DSH predicts that Sr incorporated on the Rb sublattice in Rb2PtH6 in Fm-3m, No. 225 (substituted fraction x = 1/16) has a net spin moment of the cell of 1 μB and a largest spin moment on one atom of 0.037 μB.
PET-OMat-S (machine-learned potential) gives CsAcTe2 in R-3m, No. 166 a volume of 47.0 Å³/atom.
HSE gives a Tl2HgSiTe4(001) slab in I-42m, No. 121 (10.5 Å slab) a work function of 5.17 eV.
LDA gives Y2Pt3PdGa4 in P-4m2 a density of states within about 0.4 eV of the Fermi level of 0.561 states/eV per atom.
LDA gives P incorporated on the N sublattice in Sr2N2I in C2/c, No. 15 (substituted fraction x = 1/12) a density of states within about 0.4 eV of the Fermi level of 0.421 states/eV per atom.
GGA-PBEsol predicts that the (100) surface of Nb2TiMoC4 in I-4m2 (8.8 Å film) has a surface energy of 1.62 J/m2.
SG4 predicts that a (010) film of MgPdF4 (about 13 Å thick ({110} on the underlying tetragonal axes), with Cl for the outermost F) has a density of states within about 0.2 eV of the Fermi level of 0.770 states/eV per atom.
r²SCAN gives an YScAsTe(11-20) slab in R3m, No. 160 (10.0 Å slab) a density of states within about 0.2 eV of the Fermi level of 0.327 states/eV per atom.
TM gives neutral H at an interstitial site in Au8In3 in C2/m, No. 12 (33-atom simulation cell, In-rich chemical potentials) (remark: doubtful: it includes the strain energy of another functional's geometry) a formation energy of 0.91 eV.
optPBE-vdW predicts that Be3ZnTe2S2 in Cmm2, No. 35 has a hole mass (harmonic mean over directions) of 0.340 m_e, a shear modulus (Hill average) of 39.84 GPa, a Young's modulus (Hill average) of 98.97 GPa, a highest zone-centre vibration of the computed cell of 548.4 cm⁻¹, an energy of mixing from Be3ZnTe4 and Be3ZnS4 in the P-43m structure of 91.24 meV/atom and a Poisson's ratio (Hill average) of 0.242.
MS-PBEl gives a neutral Si vacancy (site 2 of 2) in NaPd3Si2 in Imm2 (36-atom cell, from the pure elements) (remark: doubtful: it includes the strain energy of another functional's geometry) a formation energy of 2.07 eV.
GGA-PBEsol predicts that Co3PtNi3 in P63/m has a formation energy of -0.02 eV/atom.
SOGGA gives Ga substituting for Hg (site 3 of 3) in Hg3Zn5S6Se2 in P3m1 (1 in 9) (remark: doubtful: it includes the strain energy of another functional's geometry) a substitution energy of -0.31 eV.
r²SCAN predicts that a Ni7Ge2Si(100) slab in I4/mmm, No. 139 (3.6 Å slab) has a computed band gap of 0.00 eV.
HSE gives neutral H at an interstitial site in Ba5Sr4 in I4/mmm, No. 139 (27-atom simulation cell, Ba-rich chemical potentials) (remark: doubtful: it includes the strain energy of another functional's geometry) a formation energy of -0.76 eV.
PBEsol+DMFT predicts that Pd7Cu in Fm-3m, No. 225 has a largest lasting moment of a d shell in the paramagnet of 0.109 μB and a largest instantaneous moment of a d shell of 0.703 μB.
r²SCAN predicts that an Y2Sc2AlN5(100) slab in C2/m, No. 12 (14.1 Å slab) has an electron affinity of 2.75 eV.
r2SCAN+D4 predicts that Cu2STe in I-42d, No. 122 (remark: doubtful: it includes the strain energy of another functional's geometry) has a formation energy of -0.18 eV/atom.
GGA-PBEsol gives Rb2BaCd2SeS3 in Cm (remark: doubtful) a hole mass (harmonic mean over directions) of 1.005 m_e.
optPBE-vdW predicts that HfZrTiTe4Se2 in Cm, No. 8 has a density of states within about 0.4 eV of the Fermi level of 0.344 states/eV per atom.
HSE gives arsenopyrite-type FeAsTe a computed smallest direct gap of 1.602 eV.
r2SCAN+D3(BJ) gives the neutral Hf vacancy (site 1 of 2) in CuInHf2O6 in R3, No. 146 (cell size N_atoms = 40) a mean outward shift of the defect site's first shell of neighbours of 0.217 Å and a largest shift of a host atom of 0.855 Å.
GGA-PBEsol predicts that a MnN(110) slab in I4/m, No. 87 (10.5 Å slab) has a surface energy of 0.99 J/m2.
rVV10 gives a two-dimensional (2D) nanosheet of YSI in Pmmn, No. 59 (1-layer slab) a cleavage energy of 0.26 J/m2.
HSE gives ZnSe in R3m, No. 160 a computed band gap of 2.48 eV. Experimentally, ZnSe (F-43m) has a band gap of 2.82 eV.
optB88-vdW predicts that a NbW4(110) slab in C2/m, No. 12 (4.2 Å slab) has a density of states within about 0.2 eV of the Fermi level of 0.974 states/eV per atom.
r²SCAN gives ZrAuGaSn in Pmmm, No. 47 a density of states within about 0.4 eV of the Fermi level of 0.417 states/eV per atom.
PET-OMat-S+D3(BJ) (machine-learned potential) predicts that Cd2SnGeP3As in P1, No. 1 has a formation energy of -0.06 eV/atom.
PBEsol+DMFT predicts that the neutral As vacancy in Ba2MnZn2As2O2 in I4/mmm, No. 139 (cell size N_atoms = 36) has a largest lasting moment of a d shell in the paramagnet of 4.690 μB and a largest instantaneous moment of a d shell of 4.720 μB.
HSE predicts that an AgCu5(110) slab in Amm2, No. 38 (6.7 Å slab) has a work function of 4.13 eV.
r²SCAN predicts that a K2VBr6(111) slab in Fm-3m, No. 225 (5.9 Å slab) has a largest spin moment on one atom of 1.171 μB.
PET-OMat-S (machine-learned potential) gives Mn2AuN in R-3m a formation energy of -0.23 eV/atom.